Calculated properties

1. Mn₅Nb₄V in #123: r2SCAN ρλ along the worst axis 72.8 ×10⁻¹⁶ Ω m²
2. Hf₄N₅ in #87: r2SCAN unscreened plasma frequency 3.67 eV, r.m.s. Fermi speed 6.32 ×10⁵ m/s, ρλ 23.6 ×10⁻¹⁶ Ω m², lowest free-carrier plasma energy 3.49 eV, maximum plasma frequency 4.00 eV, ρλ product along the best axis 20.8 ×10⁻¹⁶ Ω m²